At the r2SCAN+SOC level, the Ti$_2$PBi (11$\bar{2}$0) surface (space group P6$_3$/mmc) (t$_{film}$ = 3.6 Å) shows a density of states within about 0.2 eV of the Fermi energy of 0.676 states/eV per atom.
According to HSE06, the SrLaSi$_4$ (100) surface (space group I$\bar{4}$m2) (t$_{film}$ = 6.6 Å) has a density of states within about 0.2 eV of the Fermi energy of 0.322 states/eV per atom.
According to HSE06, the TaVWSi$_6$ (100) surface (space group Fmm2) (t$_{film}$ = 9.1 Å) has a density of states within about 0.2 eV of the Fermi energy of 0.343 states/eV per atom.
At the r2SCAN level, the ZrIrAs (10$\bar{1}$0) surface (space group P$\bar{6}$2m) (t$_{film}$ = 17.0 Å) shows a density of states within about 0.2 eV of the Fermi energy of 0.430 states/eV per atom.